Calculated properties

According to HSE06 on r2SCAN geometries, an In atom (bonded to 6 O at 2.07 to 2.49 Å) in amorphous In-Ga mixed oxide with a molar In-to-Ga ratio of 3:1 (sample 2, generated by quenching, no defect introduced) (remark: such values missed their lab check, which had only other elements; a learned potential made the glass) has a quadrupole coupling C_Q of ¹¹⁵In of -306 MHz.
According to B2GP-PLYP-D3(BJ)//ωB97X-D3(BJ), the gas-phase dissociative electron attachment e⁻ + VEtCl3 → VEtCl2⁻ (rearranged) + Cl (remark: not checked against measurements; spin-contaminated) has a thermochemical threshold energy at 0 K of 1.34 eV.